First-principles data

## CaHfN$_{2}$ (calcium hafnium nitride) (space group P4/nmm, No. 129)
DFT (r2SCAN) results
calculated bandgap energy: 2.23 eV

## TaW$_{7}$ intermetallic (space group P4/mmm, No. 123), ε$_{biax}$ = -1% in the (100) plane
DFT-PBEsol results
calculated bandgap energy: 0.00 eV

## tribromofluoromethane (space group Pnma, No. 62), at 3 GPa
DD-RSH-CAM results
calculated bandgap energy: 6.03 eV

## Ta$_{8}$Ge (tantalum germanide) (space group I4/mmm, No. 139)
hybrid DFT (HSE06) results
calculated bandgap energy: 0.00 eV

## Y$_{2}$Ru$_{3}$Cu intermetallic (space group R$\bar{3}$m, No. 166), ε$_{biax}$ = +2.4% in the (0001) plane
DFT-PBEsol results
calculated bandgap energy: 0.00 eV

## pentafluorophenylsilver (space group Cmcm, No. 63)
HSE06+D3 results
calculated bandgap energy: 4.13 eV

## Ta$_{2}$W$_{3}$ intermetallic (space group R$\bar{3}$m, No. 166), under uniaxial strain of -1.5% in the [0001] direction
LAK results
calculated bandgap energy: 0.00 eV

## NiVO4 (space group Imma), +1.2% biaxial strain in the (001) plane
hybrid DFT (HSE06) results
calculated bandgap energy: 1.54 eV

## Cs$_{2}$Cu$_{2}$ZrTe$_{4}$ (cesium copper zirconium telluride) (space group C222, No. 21), biaxially strained by -2.25% in the (001) plane, cell otherwise fixed
revM11 results
calculated bandgap energy: 6.15 eV

## ScB$_{4}$Sb$_{5}$ (space group I$\bar{4}$, No. 82)
DFT-PBEsol results
calculated bandgap energy: 0.44 eV

## C6H8O2 (space group C2/c), at 2 GPa
B3LYP results
calculated bandgap energy: 3.72 eV

## Cd6SnSSe6 (space group R3m)
r2SCAN-L results
calculated bandgap energy: 0.00 eV